Calculated properties

According to rev-vdW-DF2//r2SCAN+rVV10, the reaction O-H* + Y(MeCp)3 → O-Y(MeCp)2* + MeCpH (Y(MeCp)3 = tris(methylcyclopentadienyl)yttrium) at a full inhibitor layer of (dimethylamino)trimethylsilane (bound by SiMe3(NMe2) + H* → SiC3H9* + C2H7N; 2.8 per nm²), less one molecule per cell, on a-SiO₂ with a surface OH coverage of 4.1 per nm² (1.45 nm² supercell) (remark: not checked against measurements; one patch of a glass that a learned potential made; the slab has a lower form) has a transition-state energy relative to the separated reactants of 0.12 eV, an ETS − EIS, with the adsorbed state as initial state (IS) of 0.98 eV, a shift of the transition-state energy by the inhibitor, inhibited less uninhibited surface, each at its best site of 0.86 eV, a reaction energy from the separated reactants to the adsorbed products of -0.62 eV and a reaction energy from the separated reactants to the separated products of -0.52 eV.
According to transition-state theory on rev-vdW-DF2//r2SCAN+rVV10, the reaction Mo(PhEt)(PhEt·H)* + H2 → MoH(PhEt)* + PhEt·H2 on amorphous TiO₂ with adsorbed O-Mo(PhEt)(PhEt·H)* (OH density 4.1 per nm²) from the addition of bis(ethylbenzene)molybdenum to O-H* with no gas-phase byproduct (1.46 nm² surface unit cell, gas-phase pressure of 10 Pa) (remark: not checked against measurements; a lower path may exist; one patch of a glass that a learned potential made; other bonds change too; the precursor's own reaction is doubtful) has a log10 of the net rate per site in s⁻¹ at 150 °C, ignoring competing reactions of -7.8, a log10 of the net rate per site in s⁻¹ at 250 °C, ignoring competing reactions of -4.9, a log10 of the net rate per site in s⁻¹ at 350 °C, ignoring competing reactions of -3.3 and a log10 of the net rate per site in s⁻¹ at 450 °C, ignoring competing reactions of -2.4.
According to transition-state theory on optB88-vdW//r2SCAN+rVV10, the reaction Ru(tmm)(CO)3 → RuC6H6O2* + CO* (Ru(tmm)(CO)3 = tricarbonyl(trimethylenemethane)ruthenium) at a full inhibitor layer of aniline (bound by aniline → C6H6N* + ½ H2; 3.9 per nm²) on Mo(110) surface covered by half a monolayer of oxygen on triply coordinated sites in a (2×1) pattern (1.82 nm² surface unit cell, gas-phase pressure of 10 Pa) (remark: not checked against measurements; a higher saddle may lie on the way; from a constrained structure, not a true saddle; the inhibitors move aside, over an unknown barrier; with estimated vibrations) has a kB T² d ln k/dT for the reaction from the adsorbed state at 250 °C of 3.25 eV, a lg(k/s⁻¹) for the reaction starting from the adsorbed state, 250 °C of -18.8, a log10 kr (reverse reaction, kr in s⁻¹) at 250 °C of 3.3 and a log10 of the one-way (forward) rate per site in s⁻¹ at 250 °C, with no reverse reaction of -27.8.
At the ωB97M-V//r2SCAN+rVV10 level, an inhibitor layer of p-toluidine (bound by toluidine + OH* → C7H8N* + H2O) on a-HfO₂ with a surface OH coverage of 6.7 per nm² (1.19 nm² supercell) (remark: r2SCAN+rVV10 missed its lab check on layers' densities and losses; one patch of a glass that a learned potential made) shows a reaction energy per added molecule from 0 to 0.8 per nm² of 0.17 eV.
According to transition-state theory on r2SCAN+rVV10, the reaction [C4H9S]* + HfCl4 → Cl* + [C4H9S]HfCl3* at a full inhibitor layer of butanethiol (bound by BuSH → C4H9S* + ½ H2; 5.7 per nm²), less one molecule per cell, on Ru(0001) with O adatoms occupying 25% of the hcp hollow sites in a (2×2) array (1.76 nm² surface unit cell, gas-phase pressure of 10 Pa) (remark: not checked against measurements; from a constrained structure, not a true saddle; the reference layer relaxed to a lower form; the top may be a constrained point on the way into the layer; with estimated vibrations) has a lg(A/s⁻¹) for the forward reaction of the adsorbed reactant, T = 250 °C of 12.7 and a lg(k/s⁻¹) for the reaction starting from the adsorbed state, 250 °C of -4.3.
According to transition-state theory on optB88-vdW//r2SCAN+rVV10, the reaction MoO2Br2 → MoO2Br* + Br* at a full inhibitor layer of butanethiol (bound by BuSH → C4H9S* + ½ H2; 6.1 per nm²) on pristine W(110) (1.48 nm² surface unit cell, gas-phase pressure of 10 Pa) (remark: not checked against measurements; from a constrained structure, not a true saddle; the inhibitors move aside, over an unknown barrier; the top may be a constrained point on the way into the layer; with estimated vibrations) has a log10 kr (reverse reaction, kr in s⁻¹) at 400 °C of -5.4 and a log10 of the reaction probability per impingement at T = 400 °C of -22.4.
According to rev-vdW-DF2//r2SCAN+rVV10, the reaction Ru(dmbd)(CO)3 → Ru(dmbd)(CO)2* + CO* (Ru(dmbd)(CO)3 = tricarbonyl(2,3-dimethylbutadiene)ruthenium) on NiAl(110) (clean surface) (0.92 nm² supercell) (remark: not checked against measurements) has a reaction energy from the separated reactants to the adsorbed products, with the surface annealed of -2.04 eV.
According to HSE06-D3(BJ)//r2SCAN+rVV10, the reaction C5H7O2* + H2O → Hacac + OH* at a full inhibitor layer of acetylacetone (enol) (bound by Hacac + OH* → C5H7O2* + H2O; 3.6 per nm²) on a-Al₂O₃ with a surface OH coverage of 7.2 per nm² (1.11 nm² supercell) (remark: r2SCAN+rVV10 missed its lab check on layers' densities and losses; one patch of a glass that a learned potential made; the slab has a lower form; the top comes before the co-reactant splits) has an ETS − EIS, with the adsorbed state as initial state (IS) of 1.35 eV and a transition-state energy relative to the separated reactants of 0.56 eV.
At the transition-state theory on rev-vdW-DF2//r2SCAN+rVV10 level, the reaction MoOCl3* + H2 → MoHOCl2* + HCl on Cu2O(100) with 5.6 bridging OH per nm² (a model of copper's native oxide), carrying the product of O-H* + MoOCl4 → O-MoOCl3* + HCl (1.43 nm² cell, gas at 10 Pa) (remark: not checked against measurements; the precursor's own reaction is doubtful) shows a kB T² d ln k/dT for the reaction from the adsorbed state at 250 °C of 0.99 eV, a lg(k/s⁻¹) for the reaction starting from the adsorbed state, 250 °C of 0.2, a log10 kr (reverse reaction, kr in s⁻¹) at 250 °C of 11.9, an Ea for desorption of the gaseous product (Arrhenius, 250 °C) of 0.24 eV, a log10 k in s⁻¹ for the product desorption step at 250 °C of 12.5 and a log10 of the reaction probability per impingement at T = 250 °C of -12.2.
At the transition-state theory on optB88-vdW//r2SCAN+rVV10 level, the reaction HfCp(NMe2)3 → C11H22HfN3* + H* (by C-H scission; HfCp(NMe2)3 = (cyclopentadienyl)tris(dimethylamido)hafnium) at a full inhibitor layer of thiophene (bound by thiophene → C4H3S* + ½ H2; 4.7 per nm²), less one molecule per cell, on bare Cu(111) (1.48 nm² cell, gas at 10 Pa) (remark: not checked against measurements; a product has no bond to the surface, and might desorb; assumes that the H is carried off; with estimated vibrations) shows a log10 of the net rate per site in s⁻¹ at 150 °C, ignoring competing reactions of -1.9, a log10 of the net rate per site in s⁻¹ at 250 °C, ignoring competing reactions of -2.1 and a log10 of the net rate per site in s⁻¹ at 350 °C, ignoring competing reactions of -2.1.
According to r2SCAN+rVV10, the reaction Hf(NMe2)4 → Hf(NMe2)3* + NMe2* (Hf(NMe2)4 = tetrakis(dimethylamido)hafnium) at a full inhibitor layer of aniline (bound by aniline → C6H6N* + H*; 2.7 per nm²), less one molecule per cell, on bare NiSi(010), in the setting Pnma, whose b is the shortest axis (1.13 nm² cell) (remark: not checked against measurements; the slab has a lower form) has a reaction energy from the separated reactants to the adsorbed products of -1.40 eV.
At the transition-state theory on HSE06-D3(BJ)//r2SCAN+rVV10 level, the reaction N-H* + Ru(EtCp)(dmpd) → N-Ru(dmpd)* + EtCpH (Ru(EtCp)(dmpd) = (2,4-dimethylpentadienyl)(ethylcyclopentadienyl)ruthenium) at a full inhibitor layer of acetic acid (bound by AcOH + NH2* → C2H3O2* + NH3; 4.3 per nm²) on amorphous Si3N4 with 4.3 NH2 and 4.3 NH per nm² (1.16 nm² cell, gas at 10 Pa) (remark: not checked against measurements; a spectator ligand has slipped on or left its metal; its edge-sharing tetrahedra may be unusually reactive; one patch of a glass that a learned potential made; the slab has a lower form; with estimated vibrations) shows a log10 of the net rate per site in s⁻¹ at 150 °C, ignoring competing reactions of -36.2, a log10 of the net rate per site in s⁻¹ at 250 °C, ignoring competing reactions of -29.6 and a log10 of the net rate per site in s⁻¹ at 350 °C, ignoring competing reactions of -25.2.